First-principles data

- ordered InP0.5As0.5 (P-4m2, #115), shear strain of +6.75% between the [001] and [100] directions: r²SCAN (remark: without LO-TO splitting) highest zone-center phonon frequency 306 cm-1